Computed values

## orthorhombic TiHf2VO8 (C222), (100) in-plane biaxial strain of +2%
HSE06 results
largest atomic spin magnetic moment: 0.880 μB